hydroxylated α-cristobalite SiO2(101) (single silanols, 4.9 OH/nm²), band of the skeletal bend at W bonded to five F and O (mixed with the torsion of OH bonded to Si; one mode per cell) at the reacting site after the step O-SiMe3* + WF6 → O-WF5* + SiMe3F (earlier: SiMe3(NMe2) binds at O-H and loses NMe2 as HNMe2), 1.6 nm² cell / r2SCAN+rVV10 (remark: not checked against measurements; the product may have lower forms; less sure, as it couples to atoms that were held) / surface-normal component of the infrared intensity per cell 0.1 km/mol